First-principles data

* SiCl3OC(CH3)(CHC(CH3)(O)) adsorbed on Sc/Si-terminated ScSi(010) (axes c < a < b): detailed balance with unit sticking on r2SCAN+rVV10//rev-vdW-DF2 (remark: the same calculation in rev-vdW-DF2 missed its lab check on binding energies; a lower, chelated state may have been missed) log10(k_des/s⁻¹) at 200 °C -18.2, log10(k_des/s⁻¹) at 300 °C -11.8, log10(k_des/s⁻¹) at 400 °C -7.3